First-principles data

| compound | symmetry | system | functional | remark | axial ⁹¹Zr hyperfine coupling b (A∥ = a + 2b) [MHz] |
|---|---|---|---|---|---|
| monoclinic zirconium(IV) oxide | P2_1/c | (Cl_O–H_i) defect complex, charge -1, spin 1/2, on the O site with 3 Zr at a mean 2.09 Å, about C1 symmetry, nucleus: Zr with 7 O at 2.05 to 2.28 Å, 3.17 Å from the atom with the most spin | HSE06 | hardly checked against measurements for such a metal; the orbital term is left out, and may be large; the isotropic part lacks core polarization | -4.39 |